Calculations on MgNi4Sb2 (R-3m) with PBEsol yield a density of states N(E) averaged over approximately EF ± 0.2 eV of 0.645 states/eV per atom. Calculations on IrNbPb2O6 (Fm-3m) with HSE06 yield a calculated electronic band gap of 2.1 eV. With r2SCAN, we obtain for TiLa2CaP4 (P2/m) a density of states N(E) averaged over approximately EF ± 0.2 eV of 0.158 states/eV per atom. With r²SCAN0, we obtain for TaGa2SbO8 (Cmmm) (under 12 GPa pressure) a calculated electronic band gap of 4.8 eV.